Simulation summary

rev-vdW-DF2 run on MoO₂Br adsorbate on the silicon-terminated (110) face of Mo₃Si already covered by 17.7 additional silicon atoms per square nanometer, A = 1.35 nm² (remark: the surface itself rearranges; the search may have missed a lower arrangement of the layer) finished: shortest Mo-Si distance (adsorbate Mo, surface Si) = 2.43 Å, shortest O-Si distance (adsorbate O, surface Si) = 1.64 Å, d_Mo–Br of the adsorbed species = 2.51 Å, d_max(Mo-O) within the adsorbate = 2.36 Å
rev-vdW-DF2 run on MoO₂Br₂_ad on the Si termination of tetragonal MoSi₂(112) already bearing H adatoms at an areal density of 7.3 nm⁻², A = 1.24 nm² (remark: the surface itself rearranges; the layer rearranges into a higher form than its reference, and a lower one may exist) finished: shortest Mo-Si distance (adsorbate Mo, surface Si) = 2.49 Å, d_min(Mo_ads-Mo_surf) = 3.17 Å, shortest Br-Si distance (adsorbate Br, surface Si) = 2.38 Å, shortest O-Si distance (adsorbate O, surface Si) = 1.74 Å, shortest O-Mo distance (adsorbate O, surface Mo) = 2.16 Å, d_max(Mo-Br) within the adsorbate = 2.77 Å
rev-vdW-DF2 run on adsorbed MoCl₅ on Mo(321) with preadsorbed Si at 5.4 atoms/nm², A = 1.11 nm² (remark: an adsorbed state may be short-lived; it may split as it lands) finished: shortest Mo-Si distance (adsorbate Mo, surface Si) = 2.45 Å, d_min(Mo_ads-Mo_surf) = 2.76 Å, shortest Cl-Mo distance (adsorbate Cl, surface Mo) = 2.45 Å, shortest Cl-Si distance (adsorbate Cl, surface Si) = 2.28 Å, d_max(Mo-Cl) within the adsorbate = 2.62 Å